First-principles data

Within transition-state theory on rev-vdW-DF2//r2SCAN+rVV10 (no better than guessing on published processes), the initial uptake of bis(ethylcyclopentadienyl)ruthenium with no inhibitor on bare Ru(0001) versus β-Si3N4(0001) with 6.0 Si-H and 6.0 NH per nm² (precursor pressure of 10 Pa) (remark: this method missed its lab check on sticking probabilities; first steps on ideal surfaces, not a film's selectivity; this approach missed its lab check on selectivity; uptake on Ru(0001) may be too high) is found to have a log10 relative uptake rate of Ru(0001) with respect to the H-terminated surface of Si₃N₄ at 150 °C of 28.0, a log10 relative uptake rate of Ru(0001) with respect to the H-terminated surface of Si₃N₄ at 250 °C of 23.6 and a log10 relative uptake rate of Ru(0001) with respect to the H-terminated surface of Si₃N₄ at 350 °C of 20.6.